Computed values

1. YMnFeO5 in Pbam: r²SCAN+U and HSE06 strongest infrared line wavenumber 436 cm^-1, maximum IR mode intensity 1926 km/mol, total IR intensity 7908 km/mol, maximum polar LO phonon wavenumber 780 cm^-1
2. Ba4Se3S in Pmmm: r²SCAN+rVV10 and r²SCAN strongest infrared line wavenumber 119 cm^-1, maximum IR mode intensity 432 km/mol, total IR intensity 1884 km/mol, maximum polar LO phonon wavenumber 217 cm^-1
3. Ca4MgNi3Si8O24 in C2: r²SCAN+U and HSE06 strongest infrared line wavenumber 870 cm^-1, maximum IR mode intensity 4272 km/mol, total IR intensity 27997 km/mol, maximum polar LO phonon wavenumber 1131 cm^-1
4. zinc blende CdSe in F-43m: r²SCAN+rVV10 and r²SCAN strongest infrared line wavenumber 168 cm^-1, maximum IR mode intensity 316 km/mol, total IR intensity 316 km/mol, maximum polar LO phonon wavenumber 206 cm^-1 [experimental value: zone-centre LO phonon 209 cm⁻¹ (zincblende, 300 K)]
5. Zn3Al2S6 in R3: r²SCAN strongest infrared line wavenumber 441 cm^-1, maximum IR mode intensity 940 km/mol, total IR intensity 4002 km/mol, maximum polar LO phonon wavenumber 482 cm^-1
6. Li2HfF6 in P-31m: r²SCAN strongest infrared line wavenumber 320 cm^-1, maximum IR mode intensity 1022 km/mol, total IR intensity 2960 km/mol, maximum polar LO phonon wavenumber 607 cm^-1
7. GeSi7 in P-43m: r²SCAN strongest infrared line wavenumber 440 cm^-1, maximum IR mode intensity 1.18 km/mol, total IR intensity 2.05 km/mol, maximum polar LO phonon wavenumber 506 cm^-1
8. Zn5TeSe4 in I-4m2: r²SCAN strongest infrared line wavenumber 200 cm^-1, maximum IR mode intensity 695 km/mol, total IR intensity 1696 km/mol, maximum polar LO phonon wavenumber 239 cm^-1
9. RbUO3 in Pm-3m: r²SCAN+U and HSE06 strongest infrared line wavenumber 400 cm^-1, maximum IR mode intensity 5639 km/mol, total IR intensity 7356 km/mol, maximum polar LO phonon wavenumber 705 cm^-1
10. GeSbSe in Pnna: r²SCAN+rVV10 and r²SCAN strongest infrared line wavenumber 241 cm^-1, maximum IR mode intensity 56.4 km/mol, total IR intensity 296 km/mol, maximum polar LO phonon wavenumber 304 cm^-1
11. Sr2OI2 in Ibam: r²SCAN+rVV10 and r²SCAN strongest infrared line wavenumber 353 cm^-1, maximum IR mode intensity 632 km/mol, total IR intensity 1739 km/mol, maximum polar LO phonon wavenumber 433 cm^-1
12. CsMgF3 in Pm-3m: r²SCAN strongest infrared line wavenumber 267 cm^-1, maximum IR mode intensity 1161 km/mol, total IR intensity 1270 km/mol, maximum polar LO phonon wavenumber 436 cm^-1
13. Sm2(CN2)3 in C2/m: r²SCAN strongest infrared line wavenumber 2086 cm^-1, maximum IR mode intensity 12372 km/mol, total IR intensity 16265 km/mol, maximum polar LO phonon wavenumber 2249 cm^-1
14. ZnIn2TeSe3 in P1: r²SCAN+rVV10 and r²SCAN strongest infrared line wavenumber 195 cm^-1, maximum IR mode intensity 212 km/mol, total IR intensity 1184 km/mol, maximum polar LO phonon wavenumber 231 cm^-1
15. ScInSe3 in Cmc21: r²SCAN+rVV10 and r²SCAN strongest infrared line wavenumber 196 cm^-1, maximum IR mode intensity 549 km/mol, total IR intensity 1843 km/mol, maximum polar LO phonon wavenumber 288 cm^-1
16. Na6P4O10·4H2O in P-1: r²SCAN strongest infrared line wavenumber 3584 cm^-1, maximum IR mode intensity 3836 km/mol, total IR intensity 20766 km/mol, maximum polar LO phonon wavenumber 3615 cm^-1